Simulation summary

With SCAN+rVV10, we obtain for Na2CdBr2Cl2 (space group Cmmm) a ΔHf of -1.72 eV/atom.